DFT (PBEsol) predicts that cubic MgInGa4S8 [F-43m, no. 216] has a theoretical band-gap energy of 0.00 eV.

vdW-DF-cx predicts that hexagonal LaNiAs [P63/mmc, no. 194] has a DOS within ~0.2 eV of EF of 0.403 states/eV per atom.

r²SCAN+D3(BJ) predicts that orthorhombic Ta2NbSnS8 [Pmm2, no. 25] has a mean atomic volume of 20.5 A^3/atom.

r²SCAN+D3(BJ) predicts that Y3Sc2InN6 [P2/m] (remark: doubtful: it includes the strain energy of another functional's geometry) has an enthalpy of formation of -1.71 eV/atom.

HSE06 hybrid DFT gives orthorhombic In3AlAs2P2 [Pmm2, no. 25] a mean atomic volume of 25.6 A^3/atom.

HSE06 hybrid DFT predicts that rhombohedral CdHg4SeTe4 [R3m, no. 160] (+1.5% (11-20) biaxial strain) has a mean atomic volume of 34.7 A^3/atom.

WC predicts that tetragonal CsC2 [I4/mmm, no. 139] has a DOS within ~0.2 eV of EF of 0.610 states/eV per atom, an avg. Fermi velocity vF of 3.867 10⁵ m/s, an intraband plasma frequency ωp (isotropic average) of 3.190 eV, an unscreened plasma energy in the basal plane of 0.476 eV, a c-axis Drude plasma frequency of 5.484 eV and an orientationally averaged ρλ figure of merit of 22.06 10⁻¹⁶ Ω m².

HISS gives orthorhombic In4GaPAs4 [Imm2, no. 44] (uniaxially strained by -1.6% along [010]) a theoretical band-gap energy of 1.06 eV.